{"formula": "ScBi", "sg": "Fm-3m", "case": "keeping the ScSb lattice", "xc": "WC", "electronic DOS in a window of about ±0.2 eV centered on the Fermi energy [states/eV per atom]": 0.194, "mean Fermi speed [10⁵ m/s]": 6.851}
{"formula": "BaAlGeH", "sg": "P3m1", "xc": "PET-OMAD-S (machine-learned potential)", "modulus of rigidity (Hill average) [GPa]": 35.43, "VRH Young's modulus [GPa]": 84.90, "elastic stiffness coefficient c11 [GPa]": 114.3, "elastic stiffness coefficient c12 [GPa]": 31.21, "elastic stiffness coefficient c13 [GPa]": 23.63, "elastic stiffness coefficient c33 [GPa]": 59.29}
{"formula": "AgGaS₂", "sg": "I-42d", "case": "keeping the AgGaSe₂ lattice", "xc": "PBEsol", "direction-averaged hole mass m_h (harmonic mean) [m_0]": 0.279}
{"formula": "GaAlN₂", "sg": "P4/mmm", "case": "-1.5% [110] uniaxial strain", "xc": "PBE0@PBE", "calculated bandgap [eV]": 3.11}
{"formula": "CsNa₃Cl₄", "sg": "Pm-3m", "xc": "r²SCAN+D3(BJ)", "remark": "doubtful: it includes the strain energy of another functional's geometry", "NaCl–CsCl mixing energy (Fm-3m endmembers as reference) [meV per atom]": 203.2}
{"formula": "NaGe₂", "sg": "P-3m1", "case": "keeping the SrGe₂ lattice", "xc": "r²SCAN+D3(BJ)", "electronic DOS in a window of about ±0.2 eV centered on the Fermi energy [states/eV per atom]": 0.426, "mean Fermi speed [10⁵ m/s]": 5.063}
{"formula": "B1 NaF", "xc": "PBE", "electron effective mass [m_0]": 0.57}
{"formula": "KNbO2", "sg": "P63/mmc", "xc": "PET-OMAD-S (machine-learned potential)", "remark": "without LO-TO splitting", "highest-frequency Γ mode without LO–TO splitting [1/cm]": 644}
{"formula": "ScAgO₂", "sg": "P6₃/mmc", "xc": "PET-OMAD-S (machine-learned potential)", "lowest ω_opt(Γ) (< 0 if imaginary) [1/cm]": 16.36}
{"formula": "GaBAsSb", "sg": "R3m", "case": "biaxially strained by +2.4% in the (0001) plane, cell otherwise fixed", "xc": "PBEsol", "lowest ω_opt(Γ) (< 0 if imaginary) [1/cm]": 71.06}
{"formula": "CdHgSe₂", "sg": "P-4m2", "xc": "PET-OMAD-S (machine-learned potential)", "incompressibility [GPa]": 51}
{"formula": "rock-salt CaS", "sg": "Fm-3m", "case": "-0.75% equibiaxial strain in (001)", "xc": "LDA", "remark": "doubtful", "electron effective mass [m_0]": 0.38}
{"formula": "CaO", "case": "-1.5% [001] uniaxial strain", "observed": "unstrained CaO (Fm-3m): density 3.32 g/cm³ (293 K, approximate)", "xc": "PBEsol", "mass per unit volume [g/cm3]": 3.466, "⟨d_NN⟩ [Å]": 2.348, "d_min(Ca–first shell) [Å]": 2.348, "longest Ca–X distance (X = first-shell neighbor) [Å]": 2.392, "average transverse strain [%]": 0.320}
{"formula": "hcp Lu", "observed": "C44 26.79 GPa (hcp, single crystal, 300 K), Poisson's ratio 0.261 (hcp), longitudinal speed of sound 2.765 km/s (293 K), transverse speed of sound 1.574 km/s (293 K), Debye temperature 166 K (approximate value)", "xc": "PET-MAD-S 1.6 (machine-learned potential)", "elastic stiffness coefficient c44 [GPa]": 20.13, "Voigt-Reuss-Hill Poisson ratio ν_VRH": 0.294, "polycrystalline longitudinal elastic wave velocity v_l [km s⁻¹]": 2.583, "shear sound speed (polycrystalline) [km s⁻¹]": 1.395, "Debye characteristic temperature from elastic data [K]": 152.5}
{"formula": "ZrWN", "sg": "P3m1", "case": "keeping the ZrWC lattice", "xc": "PBEsol", "incompressibility [GPa]": 209}
{"formula": "Rh₃Cu", "sg": "P-6m2", "xc": "PET-OMAD-S (machine-learned potential)", "incompressibility [GPa]": 249}